Simulation summary

Q: What does harmonic transition-state theory on r2SCAN+rVV10//rev-vdW-DF2 give for surface decomposition of SiI3CH3* to SiI2CH3* + I* on the Si termination of NbSi2(10-12) (remark: the same calculation in rev-vdW-DF2 missed its lab check on barriers)?
A: The log10 of the backward rate constant in s⁻¹ (300 °C, per site at unit coverages) is -3.0 and the log10 of the reaction probability per collision from the gas (300 °C) is -0.8.

Q: What does r²SCAN give for a substitutional Li dopant in Mo (molybdenum) (Im-3m, #229) (remark: not checked against measurements)?
A: The solution energy (against bulk Li) is 1.27 eV.

Task: estimate the r2SCAN+rVV10 result for one HF molecule in porous OSG (SiCOH) network of composition Si27C18O45H54 with three Si atoms for every two methyl groups (at rest in the deepest energy well of a single cell, centered 2.65 Å from the closest atom of the undisturbed matrix, with a closest contact of 1.66 Å between H and O) (remark: the glass is a bond-switching model).
Answer: harmonic wavenumber of the guest with the glass held still (highest mode) 3500 cm-1, harmonic wavenumber of the guest with the glass held still (2nd highest mode) 780 cm-1, harmonic wavenumber of the guest with the glass held still (3rd highest mode) 700 cm-1, harmonic wavenumber of the guest with the glass held still (4th highest mode) 180 cm-1, harmonic wavenumber of the guest with the glass held still (5th highest mode) 50 cm-1 and harmonic wavenumber of the guest with the glass held still (6th highest mode) 30 cm-1

Q: What does LAK on r2SCAN geometries give for an In atom (neighbours O at 1.97, 2.03, 2.08 and 2.22 Å; nearest metal Zn at 2.90 Å; 2.39 Å from the defect) at an O vacancy holding two H (charge +1; as two H on metals; the missing O was bonded to 2 In and 1 Ga; nearest metals Ga at 1.7 Å, In at 2.0 Å, In at 2.4 Å, Ga at 3.3 Å and Zn at 3.9 Å) in low-density a-InGaZnO4 (ρ = 4.75 g/cm³) (remark: a learned potential made the glass; the structure isn't a minimum in HSE06; this form is never the stable one in HSE06)?
A: The net s spin on the atom (in its PAW sphere) is -0.002 electrons, the net p spin on the atom (in its PAW sphere) is -0.003 electrons and the net d spin on the atom (in its PAW sphere) is -0.001 electrons.

Q: What does DFT-LDA give for a WSe2(bottom)/MoSe2(middle)/WSe2(top) trilayer in AbA BaB AbA registry (stacking listed bottom to top, anions in uppercase, layers strained to a common in-plane lattice constant) (remark: not checked against measurements)?
A: The spacing between the facing atomic planes of layers 1 and 2 (from the bottom) is 3.060 Å and the spacing between the facing atomic planes of layers 2 and 3 (from the bottom) is 3.060 Å.

Q: What does HSE06 (partly with r2SCAN force constants) + T-matrix and Boltzmann transport give for a Ni interstitial in AlAs (aluminum arsenide) (charge state 0, 1×10²⁰ defects per cm³) (remark: the same calculation in r2SCAN missed its lab check; rough, as an atom is too loosely held to be harmonic)?
A: The lattice thermal conductivity at 300 K (with only the defect's force-constant change, as if it had no mass) is 52.8 W/(m K).

Task: estimate the harmonic transition-state theory on optB88-vdW//rev-vdW-DF2 result for the surface reaction SiClN(C(CH3)(NCH(CH3)2))(CH(CH3)2)(ads) → iPr-amd(ads) + SiCl(ads) on the Co/Si termination of CoSi2(110) (iPr-amd: N,N'-diisopropylacetamidinate) (remark: the same calculation in rev-vdW-DF2 missed its lab check on barriers; no saddle, as the path falls straight to the products).
Answer: log10 of the forward rate constant in s⁻¹ (200 °C) 9.0, log10 of the forward rate constant in s⁻¹ (300 °C) 9.7, log10 of the forward rate constant in s⁻¹ (400 °C) 10.1 and log10 of the backward rate constant in s⁻¹ (300 °C, per site at unit coverages) 4.5

Q: What does B2GP-PLYP-D3(BJ)//ωB97X-D3(BJ) give for the ionizing electron–MoCl(NH2) collision producing MoCl + NH2⁺ + 2e in the gas phase (remark: not checked against measurements)?
A: The thermochemical threshold energy at 0 K is 14.51 eV.